r2SCAN gives the NiRu4 (001) surface (Immm) (6.5 Å thin film) a DOS within ~0.2 eV of EF of 1.086 states/eV per atom.
LDA predicts that the YCa8 (001) surface (I4/mmm) (10.9 Å thin film) (remark: doubtful: it includes the strain energy of another functional's geometry) has a surface energy per unit area of 0.55 J/m².
r2SCAN+rVV10 predicts that TaWMo2Se8 (Cm) has a DOS within ~0.4 eV of EF of 0.298 states/eV per atom.
LDA gives ordered ScP0.25As0.25Sb0.5 (P2/m) a DOS within ~0.4 eV of EF of 0.247 states/eV per atom.
r2SCAN predicts that a Nb substitutional on Si (site 2 of 4) in silica (P1) (x_Nb = 12.5%) has a calculated widest DOS gap near the Fermi level EF of 3.951 eV and a calculated E_LUMO − E_HOMO of 1.432 eV. In experiments on undoped SiO2 (phase not stated), the band gap is 9.0 eV (300 K).
r2SCAN gives a Bi substitutional on Sc (site 2 of 2) in Sc6SiSe3S2 (C2/m) (1 out of 18) a lattice constant a of 6.660 angstrom, a unit cell dimension b of 11.50 angstrom, a cell parameter along the c axis of 6.705 angstrom and a change in cell volume per atom of 3.260 %.
r2SCAN predicts that the MnSc2Ge2 (100) surface (P4/mbm) (9.8 Å thin film) (remark: not the ground state) has a mean distance to the closest neighbouring atom of 2.648 angstrom, a slab thickness between the outermost nuclei of 8.815 angstrom and a minimum interatomic distance of 2.555 angstrom.
HISS gives the Zn2CdS3 (11-20) surface (R3m) (7.8 Å thin film) a calculated VBM–CBM gap of 3.76 eV.
r2SCAN gives AlCuPt2 (I4/mmm) a lattice constant a of 4.006 angstrom and a cell parameter along the c axis of 6.858 angstrom.
HSE06 gives the Mo2FeKO8 (10-10) surface (P-3m1) (9.8 Å thin film) an electron affinity (EA) of 4.18 eV.
HSE06 predicts that Cu4Ag3 (I4/mmm) has a DOS within ~0.2 eV of EF of 0.234 states/eV per atom.
PBEsol predicts that a Sb substitutional on P (site 3 of 3) in ordered Ga0.6Al0.4P (C2) (1 out of 15) has a ΔE_sub of 1.05 eV.
HSE06 gives the (010) surface of HgZnSe2 (Cm) (8.3 Å film) a calculated VBM–CBM gap of 1.87 eV.
LDA gives a Sn substitutional on As (next to 1 As and 3 Re) in Re3As7 (Im-3m) (1 out of 28) (remark: doubtful: it includes the strain energy of another functional's geometry) a ΔE_sub of -0.15 eV.
r2SCAN gives the (100) surface of SrCu2SiS4 (I-42m) (15.3 Å film) an electron affinity (EA) of 3.18 eV.
r2SCAN predicts that CuScSe2 (P-3m1) has an atomic volume of 19.3 Å^3/atom.